Calculated properties

At the DFT (r2SCAN) level, a dilute Cu solute in Hf3W4C7 [P63/mmc] shows a solution energy of Cu of 3.29 eV, a ΔH$_{sol}$(Cu) at saturation of 3.29 eV, a change in crystal volume on incorporating a single copper impurity of -3.4 Å^3 and a solution enthalpy difference (at saturation minus from the element) of 0.00 eV.
At the DFT (r2SCAN) level, a dilute Cu solute in ε-Ti2N [P42/mnm] shows a solution energy of Cu of 2.76 eV, a ΔH$_{sol}$(Cu) at saturation of 2.93 eV, a change in crystal volume on incorporating a single copper impurity of 16.2 Å^3 and a solution enthalpy difference (at saturation minus from the element) of 0.17 eV.
At the DFT (r2SCAN) level, dilute-limit Cu incorporation in N5 Sc3 Ti3 [P2$_1$/m, no. 11] shows a solution energy of Cu of 3.23 eV, a ΔH$_{sol}$(Cu) at saturation of 3.30 eV, a change in crystal volume on incorporating a single copper impurity of 11.3 Å^3 and a solution enthalpy difference (at saturation minus from the element) of 0.07 eV.
According to DFT-PBEsol, a dilute Cu solute in Hf3Ti3C2N3 [Cm] has a solution energy of Cu of 2.54 eV, a ΔH$_{sol}$(Cu) at saturation of 2.65 eV, a change in crystal volume on incorporating a single copper impurity of 8.9 Å^3 and a solution enthalpy difference (at saturation minus from the element) of 0.11 eV.
At the DFT (r2SCAN) level, dilute-limit Cu incorporation in B6 Hf2 Zr1 [P6/mmm, no. 191] shows a solution energy of Cu of 0.89 eV, a ΔH$_{sol}$(Cu) at saturation of 1.15 eV, a change in crystal volume on incorporating a single copper impurity of 9.2 Å^3 and a solution enthalpy difference (at saturation minus from the element) of 0.26 eV.
At the DFT (r2SCAN) level, dilute-limit Cu incorporation in B2 Cr1 Ta1 [Cmcm, no. 63] shows a solution energy of Cu of 1.56 eV, a ΔH$_{sol}$(Cu) at saturation of 1.56 eV, a change in crystal volume on incorporating a single copper impurity of 1.1 Å^3 and a solution enthalpy difference (at saturation minus from the element) of 0.00 eV.
According to DFT (r2SCAN), dilute-limit Cu incorporation in C3 Hf2 N2 Ti1 Zr2 [C2/m, no. 12] has a solution energy of Cu of 2.51 eV, a ΔH$_{sol}$(Cu) at saturation of 2.51 eV and a change in crystal volume on incorporating a single copper impurity of -1.3 Å^3.
At the DFT-PBEsol level, dilute-limit Cu incorporation in C3 Ta2 W1 [P6$_3$mc, no. 186] shows a solution energy of Cu of 3.15 eV, a ΔH$_{sol}$(Cu) at saturation of 3.15 eV, a change in crystal volume on incorporating a single copper impurity of -1.8 Å^3 and a solution enthalpy difference (at saturation minus from the element) of 0.00 eV.
According to DFT (r2SCAN), a dilute Cu solute in Hf2ZrNbWC5 [R3m] has a solution energy of Cu of 2.79 eV, a ΔH$_{sol}$(Cu) at saturation of 2.79 eV, a change in crystal volume on incorporating a single copper impurity of 10.2 Å^3 and a solution enthalpy difference (at saturation minus from the element) of 0.00 eV.
According to DFT (r2SCAN), a dilute Cu solute in W2MoN3 [P4/mmm] has a solution energy of Cu of 2.07 eV, a ΔH$_{sol}$(Cu) at saturation of 2.07 eV, a change in crystal volume on incorporating a single copper impurity of 6.3 Å^3 and a solution enthalpy difference (at saturation minus from the element) of 0.00 eV.
According to DFT (r2SCAN), dilute-limit Cu incorporation in Ir4 Re1 [I4/m, no. 87] has a solution energy of Cu of 0.32 eV, a ΔH$_{sol}$(Cu) at saturation of 0.32 eV, a change in crystal volume on incorporating a single copper impurity of -2.2 Å^3 and a solution enthalpy difference (at saturation minus from the element) of 0.00 eV.
According to DFT (r2SCAN), dilute-limit Cu incorporation in ordered Zr$_2$Ge$_{0.5}$Si$_{0.5}$ [P4/mcc, no. 124] has a solution energy of Cu of -0.13 eV, a ΔH$_{sol}$(Cu) at saturation of 0.25 eV, a change in crystal volume on incorporating a single copper impurity of -2.2 Å^3 and a solution enthalpy difference (at saturation minus from the element) of 0.38 eV.
According to DFT-PBEsol, dilute-limit Cu incorporation in B1 N1 Zr4 [Imma, no. 74] has a solution energy of Cu of 1.59 eV, a ΔH$_{sol}$(Cu) at saturation of 2.17 eV, a change in crystal volume on incorporating a single copper impurity of 6.1 Å^3 and a solution enthalpy difference (at saturation minus from the element) of 0.57 eV.
According to DFT (r2SCAN), dilute-limit Cu incorporation in C3 Cr4 N1 [P-6m2, no. 187] has a solution energy of Cu of 3.69 eV, a ΔH$_{sol}$(Cu) at saturation of 3.69 eV, a change in crystal volume on incorporating a single copper impurity of 2.2 Å^3 and a solution enthalpy difference (at saturation minus from the element) of 0.00 eV.
According to DFT (r2SCAN), dilute-limit Cu incorporation in C7 Ti3 W4 [R3, no. 146] has a solution energy of Cu of 1.92 eV, a ΔH$_{sol}$(Cu) at saturation of 1.92 eV, a change in crystal volume on incorporating a single copper impurity of 8.7 Å^3 and a solution enthalpy difference (at saturation minus from the element) of 0.00 eV.
According to DFT (r2SCAN), dilute-limit Cu incorporation in N3 Nb2 Ta1 [P-6m2, no. 187] has a solution energy of Cu of 2.46 eV, a ΔH$_{sol}$(Cu) at saturation of 2.46 eV, a change in crystal volume on incorporating a single copper impurity of -2.1 Å^3 and a solution enthalpy difference (at saturation minus from the element) of 0.00 eV.